r2SCAN meta-GGA gives CsKPbO3 (C2/c) an average Cs Bader charge of 0.84 e, an average K Bader charge of 0.84 e, an average Pb Bader charge of 1.92 e and an average O Bader charge of -1.20 e.
r2SCAN meta-GGA predicts that TiSn₉O₂₀ (C2/m, #12) has an average Ti Bader charge of 2.41 e, an average Sn Bader charge of 2.62 e and an average O Bader charge of -1.30 e.
r2SCAN meta-GGA gives HfPdGe (P2₁/m, #11) an average Hf Bader charge of 1.66 e, an average Pd Bader charge of -0.81 e and an average Ge Bader charge of -0.85 e.
r2SCAN meta-GGA gives VCrNi₁₄ (P4/mmm, #123) an average V Bader charge of 1.16 e, an average Cr Bader charge of 0.86 e and an average Ni Bader charge of -0.14 e.
r2SCAN meta-GGA predicts that ScPtP (P-62m, #189) has an average Sc Bader charge of 1.65 e, an average Pt Bader charge of -0.83 e and an average P Bader charge of -0.82 e.
r2SCAN meta-GGA gives Y₈CuSe₇ (Fm-3m, #225) an average Y Bader charge of 1.70 e, an average Cu Bader charge of -2.35 e and an average Se Bader charge of -1.60 e.
r2SCAN meta-GGA predicts that Ti₆CrRu₅ (Immm, #71) has an average Ti Bader charge of 1.38 e, an average Cr Bader charge of -0.30 e and an average Ru Bader charge of -1.59 e.
r2SCAN meta-GGA predicts that Sr₅Al₂F₁₆ (Ccce, #68) has an average Sr Bader charge of 1.74 e, an average Al Bader charge of 2.64 e and an average F Bader charge of -0.87 e.
r2SCAN meta-GGA predicts that Li2PaWO6 (P-1) has an average Li Bader charge of 0.90 e, an average Pa Bader charge of 2.98 e, an average W Bader charge of 2.88 e and an average O Bader charge of -1.28 e.
r2SCAN meta-GGA gives TiPd₂Al₃ (P4/mmm, #123) an average Ti Bader charge of 0.79 e, an average Pd Bader charge of -1.87 e and an average Al Bader charge of 0.98 e.
r2SCAN meta-GGA gives GaZrSbO6 (P42nm) an average Ga Bader charge of 2.05 e, an average Zr Bader charge of 2.73 e, an average Sb Bader charge of 3.10 e and an average O Bader charge of -1.31 e.
r2SCAN meta-GGA gives LaC2 (C2/c) an average La Bader charge of 1.83 e and an average C Bader charge of -0.92 e.